First-principles data

gaseous As(NEt2)2(OH)⁻ (doublet, anion of: bis(diethylamino)(hydroxy)arsine) was studied in ωB97X-D3(BJ) (remark: the ion is at best metastable), where its charge on the As atom from Hirshfeld population analysis (HPA) equals 0.12 e, its least positive Hirshfeld charge on one diethylamido ligand equals -0.43 e, its most positive Hirshfeld charge on one diethylamido ligand equals -0.33 e, its Hirshfeld charge of the hydroxo ligand equals -0.36 e, its Hirshfeld spin density on As equals 0.63 and its lowest Hirshfeld spin population on one diethylamido ligand equals 0.11.